NiGaGe [R-3m] by r²SCAN => mass per unit volume 7.49 g/cm³, crystal binding energy relative to isolated atoms 4.05 eV atom⁻¹, D(E_F) 0.321 per eV per atom
Hf7Ta2C6Te3 [P63/mcm] by r²SCAN => total magnetic moment per atom 0.00 μB per atom
La3GeTe2 [I4/mmm] by r²SCAN => formation enthalpy -1.61 eV atom⁻¹
SrCa2SnTe4(130) surface [Cm] by r²SCAN => surface energy 0.39 J m-2
STAS (Sr3Al3TaSi2O14), (10-12) facet by r²SCAN+rVV10 (remark: a learned potential puts a cut that couldn't be used 0.46 J/m² lower) => semi-local DFT electron affinity (EA) 1.15 eV, semilocal IP 6.44 eV
LaNi2Al3 [P6/mmm], (11-20) surface, no spin by r²SCAN => E_vac − E_F 3.83 eV
GaAl2N3 [I-4m2] by r²SCAN => mass per unit volume 4.27 g/cm³, ΔE vs. competing phases 20 meV per atom, crystal binding energy relative to isolated atoms 5.35 eV atom⁻¹
VO2F(010) surface [Pcca] by r²SCAN+rVV10 => E_vac − E_VBM 8.79 eV
Rb2ZnSiTe2Se2 [P-421m] by r²SCAN+rVV10 => formation enthalpy -0.88 eV atom⁻¹
InGa3Ge2S2 [P2221] by r²SCAN => mass per unit volume 4.72 g/cm³, ΔE vs. competing phases 33 meV per atom, crystal binding energy relative to isolated atoms 3.42 eV atom⁻¹
Sc9Ti2Ta2C11 [P-1] by r²SCAN => mass per unit volume 5.17 g/cm³, D(E_F) 0.244 per eV per atom
MgNi4O8 [R-3m] by r²SCAN+U+rVV10 => total magnetic moment per atom 0.00 μB per atom